compound	case	theory	remark	change in adsorption energy from the clean surface (positive if weaker) [eV]
CH$_3$ adsorbed on the (10$\bar{1}$5) surface of ruthenium precovered with 0.6 p-cymene per nm²	1.69 nm² cell, cymene: p-cymene	RPBE//rev-vdW-DF2	the same calculation in rev-vdW-DF2 missed its lab check on clean surfaces; the search may have missed a lower arrangement of the layer; the clean surface's cell may differ in width	0.11